Simulation summary

| Compound | Symmetry | Theory | Remark | Result |
|---|---|---|---|---|
| tetragonal CsAuBr3 perovskite | - | r2SCAN+rVV10 with independent particles and HSE06's gap | on HSE06's gap | maximum theoretical power conversion efficiency (PCE) of a solar absorber layer 30 nm thick 17.1 %; abs. coeff. (589 nm) 37.17 per μm |
| tetragonal Ti2Ir2ZnSn2 | I-42d, #122 | r2SCAN with independent particles and HSE06's gap | - | maximum theoretical power conversion efficiency (PCE) of a solar absorber layer 30 nm thick 18.7 % |